When monoclinic Tl2CePuSe4 (space group P2/m) is calculated with HSE06, the theoretical direct gap Eg^dir is 2.22 eV.